Calculated properties

When tetragonal Rb$_2$HgCl$_4$ (rubidium mercury chloride) (P4/mmm) is calculated with r2SCAN+rVV10, the net magnetic moment μ is 0.00 μB/atom. When monoclinic LiZr$_2$N$_3$ (lithium zirconium nitride) (C2/m) is calculated with PBEsol, the net magnetic moment μ is 0.00 μB/atom. We ran r2SCAN on CsLuCdSe3 (Cmcm) and found that its net magnetic moment μ is 0.00 μB/atom. We ran r2SCAN on rhombohedral ZnGeF$_6$ (R$\bar{3}$) and found that its net magnetic moment μ is 0.00 μB/atom. When rhombohedral AuGeTe$_2$ (R$\bar{3}$m) is calculated with r2SCAN, the net magnetic moment μ is 0.00 μB/atom. When tetragonal YBi$_2$O$_4$Br (P4/mmm) is calculated with r2SCAN, the net magnetic moment μ is 0.00 μB/atom. We ran r2SCAN on WN (Pm-3m) and found that its net magnetic moment μ is 0.00 μB/atom. When monoclinic Pr$_2$Os$_3$B$_5$ (praseodymium osmium boride) (C2) is calculated with r2SCAN (remark: 4f moments left out), the net magnetic moment μ is 0.00 μB/atom. We ran r2SCAN+D4 on WMo3Se2S6 (P-6m2) and found that its net magnetic moment μ is 0.00 μB/atom. When hexagonal Sr$_2$BeGa$_2$Si (strontium beryllium gallium silicide) (P$\bar{6}$m2) is calculated with r2SCAN, the net magnetic moment μ is 0.00 μB/atom. When rhombohedral Ti$_2$B$_2$H$_3$ (R$\bar{3}$m) is calculated with r2SCAN, the net magnetic moment μ is 0.00 μB/atom. When tetragonal AgAlTe$_2$ (silver aluminum telluride) (P$\bar{4}$m2) is calculated with r2SCAN, the net magnetic moment μ is 0.00 μB/atom.